Computed values

Task: estimate the rev-vdW-DF2 on r2SCAN+rVV10 geometries result for the reaction Si-O + H2 → Si-H + H-O of one molecule with one Si-O bond in Si2N2O (amorphous) (site selected as typical, Si–O distance 1.65 Å, first shell of 1 O and 3 N for the attacked Si and 2 Si for the leaving O, Si–O–Si = 115°) (remark: not checked against measurements; a learned potential made the glass).
Answer: energy of the pre-reaction complex relative to the gas-phase molecule and the bare glass 0.57 eV

Task: estimate the hybrid DFT (HSE06) result for O-site vacancy in amorphous quaternary In–Ga–Zn–O, In:Ga:Zn = 1:1:4 (structure 6, 156 atoms per cell) (remark: a learned potential made the glass; not checked against measurements; corrected for the glass's own relaxation).
Answer: long-range Em from the lowest-energy site in the +2 charge state 1.76 eV

Task: estimate the r2SCAN+rVV10 result for the reaction Si-O + H2O → Si-OH + H-O of one molecule with one Si-O bond in CaMgSi2O6 (amorphous) (at one 1.59 Å bond picked as typical, with the attacked Si bonded to 4 O, and the leaving O to 1 Si and 2 Ca at angles of 129° and 130° to the bond, at the transition state) (remark: a learned potential made the glass; other bonds change too; the highest of 2 saddles; the attacked bond doesn't fully break; a higher saddle may lie on the way).
Answer: partial charge of the attacked silicon from Bader analysis 3.22 e, leaving O Bader charge -1.57 e, QTAIM charge of the molecule's O atom -1.32 e and Bader charge on the transferred H atom 0.63 e

Q: What does B2GP-PLYP-D3(BJ)//ωB97X-D3(BJ) give for the gas-phase dissociative electron attachment e⁻ + CF2=CFCH=CH2 → C2F3⁻ + C2H3 (parent molecule: 1,1,2-trifluoro-1,3-butadiene) (remark: not checked against measurements)?
A: The minimum energy thermochemically required for the reaction at 0 K is 3.03 eV.

Q: What does ωB97X-D3(BJ) give for gaseous IrOBr2⁺ (singlet, cation of: dibromooxoiridium)?
A: The Ir–O interatomic distance is 1.617 Å, the distance from central Ir to ligand Br is 2.264 Å, the angle between two Ir–Br bonds is 109 ° and the ∠Br–Ir–O is 125 °.

Q: What does transition-state theory on optB88-vdW//r2SCAN+rVV10 (no better than guessing on published processes) give for the initial uptake of MoO2Cl2 after the inhibitor butylphosphonic acid (100 Pa; a layer with a one-molecule gap in each cell wherever it stays) on clean Mo(110) vs. hydroxylated m-ZrO2(-111) with 4.5 bridging OH/nm² (precursor partial pressure 10 Pa) (remark: r2SCAN+rVV10 missed its lab check on sticking probabilities; first steps on ideal surfaces, not a film's selectivity; this approach missed its lab check on selectivity; uptake on ZrO2 is rough)?
A: The log10 of the relative uptake rate on Mo(110) versus ZrO2 at 250 °C is -2.8.

Q: What does rev-vdW-DF2 give for the reaction Cu(dmap)2* → Cu(CH3N(CH3)CH2C(CH3)O)(dmap)* + H* on Al-terminated θ-CuAl2(001) precovered with 1.1 dmap per nm² (1.83 nm² cell, dmap: 1-dimethylamino-2-propoxide) (remark: this method missed its lab check on clean surfaces' barriers; the surface itself rearranges; it binds differently on the clean surface)?
A: The ΔEa,app (covered − clean), with gas-phase reference states is 0.58 eV.

Q: What does hybrid DFT (HSE06) give for F on O's site next to W on Hf's site in HfZrO4 (Pc) (an ordered alloy, in its lowest form at each charge) (remark: not checked against measurements)?
A: The acceptor ionization energy (0/−1) is 4.76 eV, the pressure derivative of the (0/-1) level position above the valence-band maximum is 10 meV/GPa and the linear pressure coefficient of E_CBM − ε(0/-1) is 1 meV/GPa.

Q: What does RPBE//rev-vdW-DF2 give for tetragonal hafnium silicide Hf3Si2 (P4/mbm, tetragonal)?
A: The heat of formation at 298 K from harmonic phonons is -0.773 eV/atom.

Task: estimate the DFT (r2SCAN) result for a Zn atom (with a share of the trapped electrons; neighbours O at 2.02, 2.04 and 2.08 Å; nearest metal In at 2.63 Å; 2.39 Å from the defect) at interstitial H (charge -1; as a hydroxyl; nearest metals Ga at 2.2 Å, Zn at 2.4 Å, Ga at 2.4 Å, In at 2.9 Å and Ga at 3.0 Å) in a-InGaZnO4 (remark: not checked against measurements; a learned potential made the glass; metals trap two of the electrons, and in HSE06 such forms are almost never as stable as charge +1; includes a lasting rearrangement of the glass; without the cell's charged background, about 0.2 eV higher per unit of positive charge; with the core hole its sign may differ).
Answer: initial-state Zn 1s core-level binding energy shift relative to the Zn average in the defect-free film 0.94 eV and Zn 1s binding energy shift in the initial-state approximation, relative to the same atom without the defect 0.90 eV

Q: What does transition-state theory on rev-vdW-DF2//r2SCAN+rVV10 give for the reaction O-H* + TiBr4 → O-TiBr3* + HBr at a full inhibitor layer of (dimethylamino)trimethylsilane (bound by SiMe3(NMe2) + H* → SiC3H9* + C2H7N; 0.7 per nm²) on model SiOCH: methylated a-SiO2, 2.8 Si-CH3 nm⁻², 1.4 OH nm⁻² (1.45 nm² supercell, gas pressure 10 Pa) (remark: not checked against measurements; one patch of a glass that a learned potential made; the slab may have a lower form; with estimated vibrations)?
A: The log10 of the net turnover frequency in s⁻¹ at 250 °C, neglecting competing reactions is -5.3, the log10 of the net turnover frequency in s⁻¹ at 400 °C, neglecting competing reactions is -4.1 and the log10 of the net turnover frequency in s⁻¹ at 550 °C, neglecting competing reactions is -3.3.

Task: estimate the transition-state theory on r2SCAN+rVV10 result for methylsilane adsorbed on Si0.5Ge0.5(100)-(2×1):Cl (1 Cl per dimer atom) (1.22 nm² supercell, gas pressure 10 Pa) (remark: not checked against measurements; one random arrangement of the alloy).
Answer: log10 θeq of the intact molecule at 250 °C, neglecting reactions -9.0